Within r2SCAN+rVV10, a rutile cell of 8 TiO2 formula units with 2 Ti replaced with La and 1 O atom removed (most stable arrangement found, (110)-oriented film, 0% in-plane biaxial strain, P1 symmetry, axes of the ideal rutile cell, a ≤ b) (remark: this method missed its lab check; the rutile cell is partly reconstructed; for one orientation of the dopants; r2SCAN+rVV10 missed a lab check of how strain shifts anatase's soft mode; undoped rutile TiO2 comes out much too soft) is found to have a soft-mode wavenumber along a of 182 cm^-1, a soft-mode frequency along the b axis of 315 cm^-1, a soft-mode wavenumber along c of 410 cm^-1, a relative contribution of the soft mode to the lattice dielectric constant along a of 0.14, a soft-mode fraction of the ionic dielectric tensor component ε_ion,bb of 0.11 and a soft-mode dielectric strength normalised to the sum over all polar phonons (E ∥ c) of 0.08.
Within r2SCAN+rVV10 on r2SCAN geometries, an extra Mg atom in amorphous SiO2 of low density (charge +2, mean over cells) (remark: not checked against measurements; the glass is a bond-switching model) is found to have an E_m (10 Å, from lowest-energy site) of 1.22 eV.
the formation of [MoF2(OH)2(H2O)2] and H2O from [MoF(OH)3(H2O)2] and HF in aqueous solution was studied in ωB97M-V/SMD//B3LYP-D4 with 12 explicit outer waters (remark: not checked against measurements, and ωB97M-V/SMD's mean absolute error on binding constants is 1.8 log units), where its log K at 25 °C equals 4.9 and its Δ_rG° at 25 °C equals -28.0 kJ/mol.
Within r2SCAN on r2SCAN+rVV10 geometries, a free-standing (-111) film of 2 cation layers cut from monoclinic (P21/c) HfO2 (with 4 H2O taken up on each face per 44 Å² cell) (remark: the same calculation in r2SCAN+rVV10 missed its lab check) is found to have a surface energy (mean of both faces, relative to the crystal and free H2O at 0 K) of -0.4 J/m2 and a ΔE per adsorbed H2O with respect to the clean film (negative when adsorption is favored) of -1.122 eV.
Within PBE0-D3(BJ)//ωB97X-D3(BJ), gaseous WOI (name: iodooxotungsten) (remark: the doublet is spin-contaminated, so the true gap may differ much) is found to have an electronic energy difference E(doublet) − E(quartet) of 0.58 eV.
One He atom in a-Si4O5N2 (saddle point at the diffusion bottleneck in one simulation cell, ring of 8 Si + 3 N + 5 O, center 1.98 Å from the nearest unperturbed host atom, closest contact d(He–O) = 2.21 Å) was studied in r2SCAN+rVV10 (remark: a learned potential made the glass), where its helium partial charge from Bader analysis equals -0.03 e, its maximum displacement d_max of any glass atom equals 0.28 Å and its glass strain energy equals 0.12 eV.
HCO* → CO* + H* on the Si-terminated TaSi2(10-12) surface was studied in RPBE//rev-vdW-DF2 (remark: the surface itself rearranges), where its activation energy from the adsorbed reactant equals 0.82 eV.
Within rev-vdW-DF2//r2SCAN+rVV10, the etch step (*Ge)GeF3 + HF(g) → *GeH + GeF4(g) (HF breaking the last Ge-Ge back bond; once the site has reacted with 2 HF) on Ge(111) surface with each topmost Ge atom bonded to one H atom (A_cell = 1.25 nm²) (remark: not checked against measurements; may include the relief of strain in an etched pit; other bonds change too; the product probably lies well above its usual form) is found to have a ΣE(isolated products) − ΣE(isolated reactants) of 1.22 eV.
Within HSE06-D3(BJ)//r2SCAN+rVV10, the etch step (*Si)SiCl3 → *SiCl + SiCl2(g) (SiCl2 leaving; once the site has reacted with 2 HCl) on Si(100)-(2×1), with one Cl on each dimer atom (1.18 nm² cell) (remark: not checked against measurements; includes the strain of a crowded layer) is found to have a reaction energy excluding product desorption of 0.98 eV.
Re (single atom) / free-standing pristine 1L 1H-MoTe2 was studied in rev-vdW-DF2 on r2SCAN+rVV10 geometries (remark: not checked against measurements), where its cross-layer diffusion barrier from the global-minimum site equals 3.64 eV.
Sb_Zn in ZnInGaO4 (indium gallium zinc oxide) (R3m) was studied in G0W0 from r2SCAN + r2SCAN relaxation energies (remark: an unsure finite-size correction; a charge may not be stable; the host's gap may be too narrow; not converged with the cell's size; not checked against measurements), where its triple donor level (2+/3+) above E_v equals 2.65 eV.
the gas-phase reaction Pb(NEtMe)4 → Pb(NEtMe)3 + NEtMe was studied in PBE0-D3(BJ), where its Pb-N bond distance to the departing ligand in the reactant complex equals 2.171 Å, its total Wiberg-Mayer bond order to the leaving ligand equals 0.69, its relaxed force constant of the cleaved bond, before cleavage equals 169 N/m, its sum of Bader atomic charges over the leaving ligand in the reactant equals -0.41 e and its electronic bond dissociation energy without fragment relaxation equals 149 kJ/mol.